Calculated properties

[DFT (r2SCAN)] InGaZnO4 (amorphous, quench rate = 3 K/ps), In atom (bonded to 6 O; 3.23 Å from the defect) at interstitial H (charge +1; as a hydroxyl; nearest metals Ga at 2.3 Å, Ga at 2.4 Å, In at 2.6 Å, Ga at 3.0 Å and Ga at 3.0 Å) (remark: such values missed their lab check, which had only other elements; a learned potential made the glass; the sign means little, as η is near 1): ¹¹⁵In quadrupole coupling C_Q (eQV_zz/h) = 238 MHz, EFG tensor asymmetry = 0.94